Calculations on the (0001) surface of CaZnGe (P-6m2) (ending in half a plane of Ca over ZnGe) with DFT (r2SCAN) yield a surface formation energy of 0.90 J/m2. Calculations on the (100) surface of SrMgSi (Pnma) (ending in Sr over Mg) with DFT (r2SCAN) yield a surface formation energy of 0.81 J/m2. With DFT (r2SCAN), we obtain for the (100) surface of SnB4O7 (Pmn21) (ending in half a plane of SnO over B) a surface formation energy of 0.71 J/m2. With DFT (r2SCAN), we obtain for a (0 0 1)-oriented LaRh2Sn4 surface (Pnma) (terminated by Sn over Rh (out of RhSn), half a layer of La, Sn (out of RhSn), Sn, Sn and 2 Rh) a surface formation energy of 1.05 J/m2. Calculations on a (1 0 0)-oriented Y6As3PSe2 surface (C2/m) (terminated by Y2AsSe over Y2AsP) with DFT (r2SCAN) yield a surface formation energy of 0.60 J/m2. Calculations on the (11-23) surface of SrCa8Sb6 (R-3) (ending in 3 Ca over 3 Sb) with r2SCAN+rVV10 yield a surface formation energy of 0.55 J/m2. With DFT (r2SCAN), we obtain for a (11-20)-oriented Cu4SnP10 surface (R3m) (terminated by half a layer of Cu2P6 over Cu2SnP4) a surface formation energy of 0.87 J/m2. With DFT (r2SCAN), we obtain for a (1 0 0)-oriented half-Heusler HfPdSn surface (F-43m) (terminated by half a layer of Pd over HfSn) a surface formation energy of 1.77 J/m2. Calculations on the (0001) surface of SrGaGe (P63/mmc) (ending in half a plane of Sr over Ge) with DFT (r2SCAN) yield a surface formation energy of 1.00 J/m2. Calculations on a (1 1 2)-oriented AgPtF6 surface (P-1) (terminated by F over F and 4 F) with DFT (r2SCAN) yield a surface formation energy of 0.27 J/m2. With r2SCAN+rVV10, we obtain for a (11-20)-oriented hexagonal antiperovskite Ba3SbN surface (terminated by Ba over BaSbN) a surface formation energy of 0.69 J/m2. Calculations on a (1 1 0)-oriented rutile VO2 surface (P42/mnm) (terminated by O over V2O2) with DFT (r2SCAN) yield a surface formation energy of 0.33 J/m2. Calculations on a (0001)-oriented rhombohedral K2Sn2O3 surface (R-3m) (terminated by half a layer of K over Sn) with DFT (r2SCAN) yield a surface formation energy of 0.29 J/m2. Calculations on a (1 0 -1)-oriented BaSeO3 surface (P21/m) (terminated by Se over 2 O) with DFT (r2SCAN) yield a surface formation energy of 0.38 J/m2. With DFT (r2SCAN), we obtain for the (20-1) surface of Sr2Al (C2/m) (ending in Sr over Sr) a surface formation energy of 0.44 J/m2. Calculations on a (10-10)-oriented SrLaZn2Si2 surface (P-3m1) (terminated by half a layer of SrLa over ZnSi) with DFT (r2SCAN) yield a surface formation energy of 1.41 J/m2. With DFT (r2SCAN), we obtain for the (010) surface of BiInO4 (P2/c) (ending in 2 O over In) a surface formation energy of 1.13 J/m2. With DFT (r2SCAN), we obtain for a (1 0 0)-oriented W3Fe3N surface (Fd-3m) (terminated by half a layer of Fe2N2 over 2 Fe) a surface formation energy of 2.91 J/m2. Calculations on a (0 0 1)-oriented Co(OH)2 surface (C2/m) (terminated by H over O) with r2SCAN+U+rVV10 yield a surface formation energy of 0.35 J/m2. With r2SCAN+rVV10, we obtain for a (0 0 1)-oriented MgZn3Te4 surface (I-42m) (terminated by half a layer of Zn over 2 Te) a surface formation energy of 0.52 J/m2. Calculations on a (1 1 1)-oriented Ti3TaN surface (Pm-3m) (terminated by half a layer of N over Ti3Ta) with DFT (r2SCAN) yield a surface formation energy of 2.74 J/m2. With DFT (r2SCAN), we obtain for a (0 0 1)-oriented alpha-CsB5O8 surface (terminated by half a layer of O over 2 O, half a layer of B, B, half a layer of B, half a layer of O and O) a surface formation energy of 0.20 J/m2. Calculations on a (1 1 -2)-oriented Ca3HfZr2N6 surface (C2/m) (terminated by 3 N over Ca3HfZr2) with DFT (r2SCAN) yield a surface formation energy of 1.08 J/m2. Calculations on a (0 0 1)-oriented orthorhombic PdS2 surface (Pbca) (terminated by S over Pd) with r2SCAN+rVV10 yield a surface formation energy of 0.23 J/m2.